## trigonal yttrium oxycyanamide(10-10) surface (P-3m1), outermost layer a half-occupied layer of CN2, subsurface YO
r2SCAN results
height of occupied surface states above the valence-band maximum (VBM): 0.50 eV
empty surface state depth below E_C: 0.63 eV
isotropic surface stress f (tensile positive): -0.2 N/m

## orthorhombic TiLu2O5(001) surface (Pnma), outermost layer LuO, subsurface O
r2SCAN results
height of occupied surface states above the valence-band maximum (VBM): 0.18 eV
empty surface state depth below E_C: 0.47 eV
isotropic surface stress f (tensile positive): 2.9 N/m

## triclinic C30H28CuN8O6S2(010) surface (P-1), outermost layer S, subsurface C, N, H (out of H2N), Cu, C, HN (out of H2N) and C and, on the other side, outermost layer H (out of H2N), subsurface C, HN (out of H2N), C, C, H, C, C, HO2, C, H, N, C, N, C2H3O, C, C2H2, C, H, H, 2 H and 2 C
r2SCAN+rVV10 results
height of occupied surface states above the valence-band maximum (VBM): 0.25 eV
empty surface state depth below E_C: 0.70 eV
half the trace of the mean surface stress tensor (tensile positive): 0.1 N/m

## trigonal TiLaSbO6(0001) surface (P-31c), outermost layer a half-occupied layer of La, subsurface 3 O
r2SCAN results
height of occupied surface states above the valence-band maximum (VBM): 0.15 eV
isotropic surface stress f (tensile positive): -1.7 N/m

## rock-salt calcium telluride(110) surface, outermost layer CaTe, subsurface CaTe
r2SCAN+rVV10 results
height of occupied surface states above the valence-band maximum (VBM): 0.30 eV
isotropic surface stress f (tensile positive): 0.6 N/m

## andalusite-type Al2GeO5(101) surface, outermost layer O, subsurface O and AlGe
r2SCAN results
height of occupied surface states above the valence-band maximum (VBM): 0.22 eV
empty surface state depth below E_C: 0.11 eV
isotropic surface stress f (tensile positive): 0.4 N/m

## monoclinic C16H12CoN6S2(110) surface (C2/c), outermost layer S, subsurface H and CH2
r2SCAN+rVV10 results
height of occupied surface states above the valence-band maximum (VBM): 0.17 eV
isotropic surface stress f (tensile positive): 0.0 N/m

## rhombohedral strontium orthoborate(0001) surface (R-3c), outermost layer BO3, subsurface 3 Sr
r2SCAN results
height of occupied surface states above the valence-band maximum (VBM): 0.28 eV
isotropic surface stress f (tensile positive): -0.2 N/m

## Sm(SeO3)Cl (Pnma), (101) surface, ending in O over Se
r2SCAN results
remark: 4f levels left out
height of occupied surface states above the valence-band maximum (VBM): 0.75 eV
isotropic surface stress f (tensile positive): 0.6 N/m

## Na(H3PO4)(H2PO4) (P21/c), (10-2) surface, ending in H over H and O
r2SCAN results
height of occupied surface states above the valence-band maximum (VBM): 0.31 eV
isotropic surface stress f (tensile positive): 0.3 N/m

## triclinic terbium disilicate(01-1) surface (P-1), outermost layer 3 O, subsurface O
r2SCAN results
remark: 4f levels left out
height of occupied surface states above the valence-band maximum (VBM): 0.29 eV
empty surface state depth below E_C: 0.12 eV
isotropic surface stress f (tensile positive): 2.8 N/m

## rhombohedral CrScN2(11-26) surface (R-3m), outermost layer N, subsurface ScCr
r2SCAN results
height of occupied surface states above the valence-band maximum (VBM): 0.30 eV
empty surface state depth below E_C: 0.21 eV
isotropic surface stress f (tensile positive): 0.5 N/m

## trigonal VCaSrF6(10-10) surface (P-31c), outermost layer Ca (out of CaVF2), subsurface 2 F, VF2 (out of CaVF2) and 2 F
r2SCAN+U results
height of occupied surface states above the valence-band maximum (VBM): 0.44 eV
isotropic surface stress f (tensile positive): 0.1 N/m

## monoclinic NbSr2N3(001) surface (C2/c), outermost layer N, subsurface Sr
r2SCAN results
height of occupied surface states above the valence-band maximum (VBM): 0.30 eV
empty surface state depth below E_C: 0.15 eV
isotropic surface stress f (tensile positive): 0.7 N/m

## triclinic BaFe2P4O14(100) surface (P-1), outermost layer O, subsurface a half-occupied layer of Ba and P
r2SCAN+U results
height of occupied surface states above the valence-band maximum (VBM): 0.78 eV
isotropic surface stress f (tensile positive): 0.2 N/m

## tetragonal Mn2Rb3Cl7(112) surface (I4/mmm), outermost layer Rb, subsurface Cl and 2 Cl
r2SCAN+U+rVV10 results
height of occupied surface states above the valence-band maximum (VBM): 0.58 eV
empty surface state depth below E_C: 0.13 eV
isotropic surface stress f (tensile positive): 0.1 N/m

## orthorhombic Y4GeO8(010) surface (Pnma), outermost layer a half-occupied layer of O, subsurface a half-occupied layer of Y, a half-occupied layer of Y, a half-occupied layer of O and O
r2SCAN results
height of occupied surface states above the valence-band maximum (VBM): 0.55 eV
empty surface state depth below E_C: 0.57 eV
isotropic surface stress f (tensile positive): 0.9 N/m

## monoclinic trivanadium heptoxide(100) surface (C2/c), outermost layer O, subsurface O and VO
r2SCAN+U results
height of occupied surface states above the valence-band maximum (VBM): 0.32 eV
isotropic surface stress f (tensile positive): 2.2 N/m

## WSiO5 (C2/c), (110) surface, ending in Si over 2 O
r2SCAN results
height of occupied surface states above the valence-band maximum (VBM): 0.19 eV
isotropic surface stress f (tensile positive): -3.1 N/m

## rhombohedral ScYBa3S6(12-32) surface (R-3c), outermost layer YS (out of Y2S3), subsurface S
r2SCAN+rVV10 results
height of occupied surface states above the valence-band maximum (VBM): 0.24 eV
isotropic surface stress f (tensile positive): 0.5 N/m

## Ca2AlMoO6 (P21/c), (001) surface, ending in half a plane of Ca2O2 over 2 O
r2SCAN+U results
height of occupied surface states above the valence-band maximum (VBM): 0.37 eV
isotropic surface stress f (tensile positive): -0.4 N/m

## tetragonal RuGaSbO6(100) surface (P4_2nm), outermost layer 3 O, subsurface GaRuSb
r2SCAN results
height of occupied surface states above the valence-band maximum (VBM): 0.20 eV
isotropic surface stress f (tensile positive): 1.4 N/m

## orthorhombic Gd2SrO4(001) surface (Pnma), outermost layer O, subsurface O and Sr
r2SCAN results
height of occupied surface states above the valence-band maximum (VBM): 0.25 eV
empty surface state depth below E_C: 0.28 eV
isotropic surface stress f (tensile positive): -0.3 N/m

## brannerite-type copper metavanadate(010) surface (C2/m), outermost layer CuV2O6, subsurface CuV2O6
r2SCAN results
height of occupied surface states above the valence-band maximum (VBM): 0.35 eV
empty surface state depth below E_C: 0.15 eV
isotropic surface stress f (tensile positive): 1.3 N/m

## monoclinic TaMgLaSrO6(010) surface (Pc), outermost layer 2 O, subsurface SrMgTaO
r2SCAN results
height of occupied surface states above the valence-band maximum (VBM): 0.67 eV
isotropic surface stress f (tensile positive): 0.8 N/m

## MgSe2 (Pnnm), (010) surface, ending in Se over Mg
r2SCAN results
height of occupied surface states above the valence-band maximum (VBM): 0.16 eV
isotropic surface stress f (tensile positive): 0.5 N/m

## monoclinic lithium hexafluorotitanate(III) (C2/c), (010) slab, outermost layer 3 Li, subsurface Li6F12
r2SCAN+U results
height of occupied surface states above the valence-band maximum (VBM): 0.11 eV
empty surface state depth below E_C: 0.23 eV
isotropic surface stress f (tensile positive): -0.2 N/m

## monoclinic Bi2O6S(110) surface (C2/c), outermost layer O (out of 5 O), subsurface O (out of OS), S (out of OS), 4 O (out of 5 O) and Bi
r2SCAN results
height of occupied surface states above the valence-band maximum (VBM): 0.14 eV
isotropic surface stress f (tensile positive): 0.3 N/m

## rock-salt BaTe (Fm-3m), (110) surface, ending in BaTe over BaTe
r2SCAN+rVV10 results
height of occupied surface states above the valence-band maximum (VBM): 0.49 eV
isotropic surface stress f (tensile positive): 0.4 N/m

## orthorhombic Al2B3O8H(100) surface (Pnma), outermost layer H (out of O3H), subsurface O, 2 Al, 2 O, 3 O (out of O3H) and 2 O
r2SCAN results
height of occupied surface states above the valence-band maximum (VBM): 0.43 eV
isotropic surface stress f (tensile positive): -0.5 N/m

## monoclinic ScLiSi2O6(100) surface (C2/c), outermost layer a half-occupied layer of O, subsurface O, Si, a half-occupied layer of O and LiSc
r2SCAN results
height of occupied surface states above the valence-band maximum (VBM): 0.27 eV
empty surface state depth below E_C: 0.21 eV
isotropic surface stress f (tensile positive): -0.6 N/m

## monoclinic Cs3PuO4(OH)2·3H2O(111) surface (C2/c), outermost layer H (out of OH), subsurface O (out of OH), H (out of OH), CsH, H, O (out of OH) and H
r2SCAN results
height of occupied surface states above the valence-band maximum (VBM): 0.18 eV
empty surface state depth below E_C: 0.18 eV
isotropic surface stress f (tensile positive): 0.4 N/m